At the DFT (PBEsol) level, Sc2Zr3N4 (space group P-3m1) shows an electronic density of states near the Fermi level (within about 0.4 eV) of 0.386 states/eV per atom. According to DFT (PBEsol), a substitutional zinc impurity at the gallium site in Ti2MoGa2 (space group P4/mbm) (1 out of 12) has an electronic density of states near the Fermi level (within about 0.4 eV) of 0.777 states/eV per atom. At the SG4 level, Mg2Zr3Pd3 (space group P6_3/mcm) shows an electronic density of states near the Fermi level (within about 0.4 eV) of 0.811 states/eV per atom. According to vdW-DF3-opt2, filled skutterudite BaPt4Ge12 has an electronic density of states near the Fermi level (within about 0.4 eV) of 0.484 states/eV per atom. According to hybrid DFT (HSE06), filled skutterudite TbRu4P12 has an electronic density of states near the Fermi level (within about 0.4 eV) of 0.126 states/eV per atom, a spin polarisation in the vicinity of the Fermi level of -1.42 % and a maximum local spin moment of 6.035 μ_B. According to BEEF-vdW, a substitutional lanthanum impurity at the titanium site in Ti3Sn (space group Pm-3m) (1 out of 24) has an electronic density of states near the Fermi level (within about 0.4 eV) of 1.489 states/eV per atom. At the DFT (r2SCAN) level, a substitutional hafnium impurity at the zirconium site in Zr6C2N (space group P-31m) (1 out of 18) (remark: doubtful: the cells may differ in a second way, such as a distortion that only some of them made, so their differences needn't come from the stated change) shows an electronic density of states near the Fermi level (within about 0.4 eV) of 0.711 states/eV per atom. According to optPBE-vdW, YRu2Ge2 (space group I4/mmm) has an electronic density of states near the Fermi level (within about 0.4 eV) of 0.528 states/eV per atom. According to DFT (PBEsol), a substitutional bismuth impurity at the germanium site (next to 6 Hf and 3 Pd) in HfPdGe (space group P31m) (1 out of 9) has an electronic density of states near the Fermi level (within about 0.4 eV) of 0.370 states/eV per atom. According to r²SCAN+SOC, Br substituting for S (site 1 of 5) in ZrSn3S5Te3 (space group P3m1) (1 in 15) has an electronic density of states near the Fermi level (within about 0.4 eV) of 0.229 states/eV per atom. According to r²SCAN+D3(BJ), a neutral La vacancy in LaYP2 (space group R-3m) (28-atom cell) has an electronic density of states near the Fermi level (within about 0.4 eV) of 0.420 states/eV per atom. At the HISS level, NaCaNi4In4 (space group P-1) shows an electronic density of states near the Fermi level (within about 0.4 eV) of 0.343 states/eV per atom, a highest phonon frequency at q = 0 for the cell used in the calculation of 231.5 cm-1 and a NaNi2In2–CaNi2In2 mixing energy (C2/m endmembers as reference) of 1.385 meV atom⁻¹. According to optB86b-vdW, a neutral tin vacancy (9-fold site) in SrPdSn3 (space group I4mm) (25-atom simulation cell) has an electronic density of states near the Fermi level (within about 0.4 eV) of 0.381 states/eV per atom. At the r²SCAN+rVV10 level, ZrNi2Si2 (space group I4/mmm) shows an electronic density of states near the Fermi level (within about 0.4 eV) of 0.567 states/eV per atom. At the HISS level, Cu3Au-type MnPt3 shows an electronic density of states near the Fermi level (within about 0.4 eV) of 0.373 states/eV per atom, a spin polarisation in the vicinity of the Fermi level of 9.16 % and a maximum local spin moment of 4.395 μ_B. In the lab, it shows an ordered moment of 3.6 μB (Cu3Au type, for Mn, 77 K, atomically ordered). At the DFT (PBEsol) level, Ta5W3 (space group Im-3m) shows an electronic density of states near the Fermi level (within about 0.4 eV) of 0.913 states/eV per atom and a highest phonon frequency at q = 0 for the cell used in the calculation of 197.0 cm-1. According to rVV10, Ba2Ru2AsP (space group Imma) has an electronic density of states near the Fermi level (within about 0.4 eV) of 0.650 states/eV per atom. According to hybrid DFT (HSE06), GdIr2 (space group Fd-3m) has an electronic density of states near the Fermi level (within about 0.4 eV) of 0.546 states/eV per atom, a spin polarisation in the vicinity of the Fermi level of 13.62 % and a maximum local spin moment of 7.167 μ_B. According to hybrid DFT (HSE06), a neutral Pd-on-Mg antisite (14-fold site) in Mg4Pt2PdAg (space group R-3m) (32-atom cell) has an electronic density of states near the Fermi level (within about 0.4 eV) of 0.266 states/eV per atom. At the DFT (r2SCAN) level, a substitutional titanium impurity at the tantalum site (6-fold site) in Ta4AlC3 MAX phase (12.5% Ti doping) shows an electronic density of states near the Fermi level (within about 0.4 eV) of 0.244 states/eV per atom. According to HSE03, V substituting for Ti in Ti4N5 (space group I4/m) (1 in 16) has an electronic density of states near the Fermi level (within about 0.4 eV) of 0.205 states/eV per atom. According to OFR2, a neutral hafnium vacancy in Hf2TaPt9 (space group P4/mmm) (24-atom simulation cell) has an electronic density of states near the Fermi level (within about 0.4 eV) of 0.403 states/eV per atom. According to DFT (LDA), HfZrTaTe2Se4 (space group Cm) has an electronic density of states near the Fermi level (within about 0.4 eV) of 0.446 states/eV per atom. At the mBEEF level, a neutral phosphorus vacancy in Mg2Fe3P (space group R-3m) (24-atom simulation cell) (remark: not the ground state) shows an electronic density of states near the Fermi level (within about 0.4 eV) of 0.696 states/eV per atom, a spin polarisation in the vicinity of the Fermi level of -46.86 %, a total spin magnetic moment of the cell of 27.68 μ_B and a maximum local spin moment of 2.650 μ_B.